Calculated properties

* NiSi2 (space group Fm-3m), (110) surface, 5.8 Å film: DFT (r2SCAN) (remark: doubtful: it includes the strain energy of another functional's geometry) surface energy γ 1.47 J m⁻²
* CuInSSe(010) slab (space group Cc, No. 9), 12.1 Å film: PET-OMat-S (machine-learned potential) surface energy γ 0.34 J m⁻²
* In₂GaAlSb₄(112̄0) slab (space group P3m1, No. 156), 4.5 Å film: MACE-MPA-0 (machine-learned potential) surface energy γ 0.35 J m⁻²
* HfTaCN(112̄0) slab (space group R3m, No. 160), 6.3 Å film: rev-vdW-DF2 (remark: doubtful: it includes the strain energy of another functional's geometry) surface energy γ 3.45 J m⁻²
* wurtzite InP (space group P63mc), (10-10) surface, 3.6 Å film: MACE-MPA-0 (machine-learned potential) surface energy γ 0.44 J m⁻²; vs observed: InP (F-43m): surface energy = 0.86 J/m² (single crystal, (110) face, indentation bend fracture)
* PdNi (space group R-3m), (11-20) surface, 4.0 Å film: DFT (PBEsol) (remark: doubtful: it includes the strain energy of another functional's geometry) surface energy γ 2.11 J m⁻²
* HfTiO4 (space group P21/m), (010) surface, 7.3 Å film: SCAN (remark: doubtful: it includes the strain energy of another functional's geometry) surface energy γ 0.75 J m⁻²
* titanium(IV) oxide(B) (space group C2/m, No. 12), (100) slab, 5.9 Å film: DFT (PBE) surface energy γ 0.37 J m⁻²; vs observed: TiO2 (rutile, P42/mnm): mean surface energy = 2.2 J/m² (surface enthalpy)
* WGeSi(001) slab (space group C2/m, No. 12), 12.1 Å film: DFT (PBEsol) surface energy γ 1.59 J m⁻²
* ZrNiSi₂(010) slab (space group Pmn2₁, No. 31), 11.3 Å film: PET-OMAD-S (machine-learned potential) surface energy γ 2.17 J m⁻²
* beta-LiPb (space group Pm-3m), (110) surface, 12.6 Å film: DFT (PBEsol) (remark: doubtful: it includes the strain energy of another functional's geometry) surface energy γ 0.55 J m⁻²
* SrAu₂As₂(100) slab (space group P4/nmm, No. 129), 9.0 Å film: PET-OMAD-S (machine-learned potential) surface energy γ 0.57 J m⁻²
* ScInO₃(0001) slab (space group R3̄, No. 148), 9.5 Å film: MACE-MPA-0 (machine-learned potential) surface energy γ 1.31 J m⁻²
* HfVO₄(010) slab (space group Cmmm, No. 65), 10.0 Å film: DFT (PBE) surface energy γ 0.62 J m⁻²
* 3C-aluminium nitride(110) slab, 10.9 Å film: WC surface energy γ 2.43 J m⁻²
* Mn₃Ga(0001) slab (space group P6₃/mmc, No. 194), 6.1 Å film: SevenNet-0 (machine-learned potential) surface energy γ 1.79 J m⁻²
* beta-iron monoboride(010) slab (space group Pnma, No. 62), 5.9 Å film: DFT (PBE) surface energy γ 3.10 J m⁻²
* LiScTe₂(112̄0) slab (space group R3m, No. 160), 6.9 Å film: DFT (PBE) (remark: doubtful: it includes the strain energy of another functional's geometry) surface energy γ 0.35 J m⁻²
* TaNbC2 (space group P-6m2), (11-20) surface, 4.5 Å film: DFT (PBE) (remark: doubtful: it includes the strain energy of another functional's geometry) surface energy γ 2.64 J m⁻²
* tetragonal gamma-lithium aluminium oxide(001) slab, 6.3 Å film: DFT (PBEsol) surface energy γ 1.65 J m⁻²
* bcc gold(110) slab, 6.9 Å film: WC (remark: doubtful: it includes the strain energy of another functional's geometry) surface energy γ 1.01 J m⁻²; vs observed: Au (fcc, Fm-3m): mean surface energy = 1.4 J/m² (solid surface tension)
* TiAlN₂(112̄0) slab (space group P3m1, No. 156), 9.5 Å film: DFT-LDA (remark: doubtful: it includes the strain energy of another functional's geometry) surface energy γ 1.95 J m⁻²
* ordered RuGe₀.₅Si₀.₅(001) slab (space group P2₁, No. 4), 4.8 Å film: PET-MAD-S 1.6 (machine-learned potential) surface energy γ 2.27 J m⁻²
* MgCdZn₃S₅(112̄0) slab (space group R3m, No. 160), 5.8 Å film: DFT (r2SCAN) (remark: doubtful: it includes the strain energy of another functional's geometry) surface energy γ 0.53 J m⁻²
* MoPt2-type VPt₂(001) slab, 4.2 Å film: rev-vdW-DF2 surface energy γ 2.67 J m⁻²
* GdPt3 (space group Pm-3m), (111) surface, 4.7 Å film: DFT (PBE) (remark: doubtful: it includes the strain energy of another functional's geometry) surface energy γ 1.28 J m⁻²
* Ni₃Sn₂Bi₂(001) slab (space group C2/m, No. 12), 10.5 Å film: DFT (r2SCAN) surface energy γ 0.43 J m⁻²
* ZrSi2-type hafnium digermanide(001) slab, 5.6 Å film: DFT (PBEsol) surface energy γ 1.52 J m⁻²
* ordered PbS₀.₅Se₀.₅(110) slab (space group P4mm, No. 99), 18.4 Å film: DFT-LDA (remark: doubtful: it includes the strain energy of another functional's geometry) surface energy γ 0.40 J m⁻²
* NbCo₂Al(110) slab (space group P4/mmm, No. 123), 4.0 Å film: DFT (PBEsol) (remark: doubtful: it includes the strain energy of another functional's geometry) surface energy γ 2.49 J m⁻²
* In₅N₂P₃(100) slab (space group Imm2, No. 44), 7.8 Å film: PET-OMAD-S (machine-learned potential) surface energy γ 0.71 J m⁻²
* Mn₃Pd₂Au(010) slab (space group Cmmm, No. 65), 12.0 Å film: DFT (PBEsol) surface energy γ 1.75 J m⁻²